amorphous SiO2 bearing 4.1 OH groups per square nanometer, C atom (in C6H16HfN2; bonded to 3 H and N; one of 2 alike) of the adsorbed product of the step O-H* + O-Hf(NEtMe)3* → (O)2Hf(NEtMe)2* + HNEtMe (earlier: Hf(NEtMe)4 binds at O-H and loses NEtMe as HNEtMe), θ = 0.69 nm⁻² by r2SCAN ΔSCF on r2SCAN+rVV10 geometries (remark: its lab check passed, but had no case like this; one small patch, and a learned potential made the glass; the surface is metastable, as it has a lower form; the product may have lower forms) -> core-level C 1s binding energy (from the vacuum level of the adsorbate-free surface, calibrated to one measured line) 290.95 eV
Y,Ce-codoped polar orthorhombic (Pca2_1) HfO2 with Y on 12.5% and Ce on 6.25% of the cation sites and compensating vacancies on 3.12% of the O sites, zero stress, single Hf26Y4Ce2O62 SQS, lowest-energy unconstrained switching path found, 32 f.u. reversed by r2SCAN+rVV10 (remark: the polar phase is strongly distorted) -> volume per cation site (at the transition state) 34.38 Å³, calculated band gap (at the transition state) 2.16 eV
gaseous TeBr, name: tellurium monobromide by ωB97X-D3(BJ) -> zero-point energy 0.018 eV, harmonic wavenumber 291 cm-1
amorphous 1:3:2 indium-gallium-zinc oxide, Zn atom (neighbours O at 1.92, 1.95, 1.98 and 1.99 Å; nearest metal Ga at 2.86 Å; 4.09 Å from the defect) at an O vacancy holding one H (charge 0; as H on metal; the missing O was bonded to 3 Ga; nearest metals Ga at 1.7 Å, Ga at 2.0 Å, Ga at 2.1 Å, Ga at 3.4 Å and Ga at 3.6 Å) by HSE06 on r2SCAN geometries (remark: not checked against measurements; a learned potential made the glass; the isotropic part lacks core polarization; this form is never the stable one in HSE06) -> isotropic ⁶⁷Zn hyperfine coupling 13.0 MHz, principal ⁶⁷Zn hyperfine value (smallest in size) 12.3 MHz, principal ⁶⁷Zn hyperfine value (middle in size) 12.5 MHz, principal ⁶⁷Zn hyperfine value (largest in size) 14.2 MHz
gas-phase dissociation Co(allyl)(CO) → Co(allyl) + CO by ωB97M-V//ωB97X-D3(BJ) (remark: not checked against measurements) -> bond dissociation energy at 0 K 1.68 eV
near-interfacial H_i defect in an a-Al2O3/a-InGaZnO4 stack, depth of 5.2 Å in amorphous Al2O3 from interface 2, 1 O neighbor(s) in charge state +1, 3 Al neighbor(s) in charge state -1, EF = E_VBM of a-InGaZnO4, referenced to molecular H2 by r2SCAN (remark: one site in one model; not checked against measurements) -> formation energy (charge +1) -2.10 eV, formation energy (charge 0) 2.37 eV
intermediate in the aqueous cleavage of the Si-H bond of Si(GeH3)(SiH3)(OH)-H (a cluster model of SiGe) by OH⁻, 3 further explicit waters, etchant at 1 mol/L, associative path; at this point: adduct by ωB97M-V/SMD//B3LYP-D4 -> Si-H Wiberg bond order (bond to the leaving group) 0.85, intrinsic atomic orbital charge on the central Si 0.98 e, intrinsic atomic orbital charge on the leaving H -0.20 e
monoclinic hafnium oxide, molybdenum on the hafnium site, charge -2, spin 1, about C1 symmetry, nucleus: Mo with 6 O at 2.06 to 2.36 Å, part of the defect and with the most spin by DD-PBE0 on HSE06 geometries (remark: not checked against measurements; this charge is never the stable one; the sign means little, as η is near 1) -> quadrupole coupling eQVzz/h of ⁹⁵Mo 4.20 MHz
cubic diamond (carbon), substitutional arsenic, most stable geometry for each charge state by r2SCAN -> relaxation volume (charge +1, Fermi level at the valence band top) 11.1 Å³, relaxation volume (charge +1, Fermi level at the conduction band bottom) 12.0 Å³, slope of the formation energy with tensile biaxial strain in the (001) plane (charge +1, Fermi level at the valence band top) -559 meV/%, slope of the formation energy with tensile strain under uniaxial stress along [110] (charge +1, Fermi level at the valence band top) -276 meV/%
reaction C5H6* → C5H5* + H* on the Al-terminated Al3Ta(110) surface by harmonic transition-state theory on optB88-vdW//rev-vdW-DF2 (remark: the same calculation in rev-vdW-DF2 missed its lab check on barriers) -> log10 of the forward rate constant in s⁻¹ (200 °C) 7.9, log10 of the forward rate constant in s⁻¹ (300 °C) 9.0, log10 of the forward rate constant in s⁻¹ (400 °C) 9.7, log10 of the reaction probability per collision from the gas (300 °C) -0.6
gas-phase reaction W(OH)6 → W(OH)5 + OH by PBE0-D3(BJ) -> W-O distance to the leaving ligand in the reactant 1.937 Å, total Wiberg-Mayer bond order to the leaving ligand 0.82, relaxed force constant of the bond that breaks 312 N/m, Bader charge on the leaving ligand in the reactant -0.58 e, electronic dissociation energy to unrelaxed fragments 449 kJ/mol
a 4-layer stack of H-MoTe2 in AbA BcB AbA BcB stacking, sites lettered from the bottom, anions in capitals, doped by two symmetric gates, carriers at 300 K, atoms held fixed, steps are vacuum above minus below, each extrapolated to the plane midway between the outermost atoms by rev-vdW-DF2 (remark: the same calculation in r2SCAN+rVV10 missed its lab check) -> electrostatic potential step with 3×10¹³ electrons per cm² -38.5 mV
180° DW on (11-20) in wurtzite-type Ga0.567Sc0.433N, armchair inversion domain boundary, single random configuration of 240 sites by r2SCAN on r2SCAN+rVV10 geometries (remark: not checked against measurements) -> wall energy 210 mJ/m², mean barrier for the wall to move one step, held flat 141 mJ/m²
(100)-(2×1) Si0.5Ge0.5 with one F on each dimer atom, etch step (*Ge)2(*SiF)GeF + F2(g) → (*Ge)(*SiF)GeF2 + *GeF (F2 breaking the Ge-Ge back bond), surface unit cell of 1.22 nm² by r2SCAN+rVV10 (remark: one random arrangement of the alloy) -> zero-point correction to the adsorption energy before reaction 0.03 eV, zero-point correction to the reaction energy (from the separated reactants to the product) 0.05 eV
reaction RhO(EtCp)* → Rh(EtCp)* + O* on Rh(211) by non-spin-polarized r2SCAN+rVV10//rev-vdW-DF2 in VASP (remark: the same calculation in rev-vdW-DF2 missed its lab check; these minima needn't be the lowest) -> forward barrier from the local minimum just before the transition state 0.081 eV, reverse barrier from the local minimum just after the transition state 0.141 eV
amorphous In-Ga-Zn oxide (In:Ga:Zn = 3:1:2), O atom (neighbours Zn at 1.96 Å (which has 5 O), In at 2.05 Å (5 O), In at 2.07 Å (5 O)), defect-free, quenched sample 4, 1 eV broadening, energy scale calibrated to ZnO's measured peak by r2SCAN with half a core hole (remark: such values missed their lab check; a learned potential made the glass) -> onset of the O K-edge absorption (where the cross-section reaches 0.25 Mb) 530.82 eV, centroid of the O K-edge absorption (over 528 to 548 eV) 538.64 eV, peak energy of the O K-edge absorption (1st of 3 peaks) 535.1 eV, peak energy of the O K-edge absorption (2nd of 3 peaks) 539.6 eV, peak energy of the O K-edge absorption (3rd of 3 peaks) 547.0 eV